Calculated properties

amorphous SiO2 between Ru(0001) electrodes with 1.1 more O per nm², Ru atom (bonded to 1 Si at 2.34 Å and 9 Ru at 2.54 to 2.74 Å; in the electrode's outer plane) in a stack by PBEsol ΔSCF on r2SCAN geometries (remark: atoms' shifts narrowly missed their lab check; one small model of the interface) => Ru 3d binding-energy shift from gaseous RuO₄ (Fermi-level reference for the solid, vacuum-level reference for the gas) -14.91 eV, shift in Ru 3d binding energy from its average over the electrode's interior ruthenium atoms -0.32 eV, ΔEB(Ru 3d, initial state) relative to the electrode interior mean -0.35 eV, screening part of the Ru 3d XPS chemical shift, measured from the mean peak position inside the electrode 0.03 eV